Sr2Ca2As2O (Cmm2), 2 + 2 superlattice
functional: DFT (r2SCAN)
average bond length from Ca to its 2 closest atoms: 2.578 angstrom